Σ19 (331)[1-10] symmetric tilt grain boundary in fluorite NiSi2 by r²SCAN (remark: not checked against measurements) → grain boundary energy 0.654 J m-2, Vxs/A 0.19 Å
asymmetric grain boundary in MnP-type NiSi with boundary planes (3 -2 5) and (-4 -1 5) and a misorientation angle of 66° by RPBE (remark: not checked against measurements; a lower structure may exist; may depend on the cell's size) → grain boundary energy 0.95 J m-2
asymmetric 48.6° grain boundary (2 -5 0)/(-14 -1 8) (Σ87) in CsCl-type NiAl by r²SCAN (remark: not checked against measurements) → grain boundary energy 1.44 J m-2
the Σ3 (77-5)/(-1 -1 11)[1-10] asymmetric tilt grain boundary in fcc Al by RPBE (remark: the same calculation in r2SCAN missed its lab check) → grain boundary energy 0.359 J m-2
the asymmetric 35.4° grain boundary (1 -4 1)/(-11 -4 5) (Σ27) in CsCl-type ScAl by PBEsol (remark: not checked against measurements; a lower structure may exist; may depend on the cell's size) → grain boundary energy 0.75 J m-2
Σ39 (111) twist grain boundary in fcc Ir by r²SCAN (remark: this method missed its lab check) → grain boundary energy 0.922 J m-2, Vxs/A 0.13 Å
Σ5 (001) twist grain boundary in C11b WSi2 by r²SCAN (remark: not checked against measurements; a lower structure may exist) → grain boundary energy 2.5 J m-2, Vxs/A 0.56 Å
Σ5 (001) twist grain boundary in fcc Rh by RPBE (remark: the same calculation in r2SCAN missed its lab check) → grain boundary energy 1.093 J m-2
Σ29(730)[001] symmetric tilt GB in fcc Cu by RPBE (remark: the same calculation in r2SCAN missed its lab check) → grain boundary energy 0.878 J m-2
Σ49 (853)[-111] symmetric tilt grain boundary in bcc W by r²SCAN (remark: this method missed its lab check) → grain boundary energy 2.480 J m-2, boundary excess volume Vxs per unit area 0.26 Å
asymmetric 90° grain boundary (-2 -2 1)/(1 2 -2) in C49 ZrSi2 by RPBE (remark: not checked against measurements; nearly the same lattice carries on across it, as at a twin) → grain boundary energy 0.74 J m-2
the Σ11 (332)[1-10] symmetric tilt grain boundary in fcc Au by PBEsol (remark: the same calculation in r2SCAN missed its lab check) → grain boundary energy 0.443 J m-2
Σ19 (331)[1-10] symmetric tilt grain boundary in diamond-cubic C by PBEsol (remark: not checked against measurements) → grain boundary energy 1.761 J m-2
Σ11 (441)/(-2-25)[1-10] asymmetric tilt grain boundary in CsCl-type RhAl by RPBE (remark: not checked against measurements) → grain boundary energy 1.372 J m-2
Σ7 (321)[-111] symmetric tilt grain boundary in bcc Ta by r²SCAN (remark: this method missed its lab check) → grain boundary energy 1.229 J m-2, Vxs/A 0.09 Å
the asymmetric 52.2° grain boundary (3 -4 0)/(2 -11 10) (Σ75) in CsCl-type RuAl by PBEsol (remark: not checked against measurements) → grain boundary energy 1.67 J m-2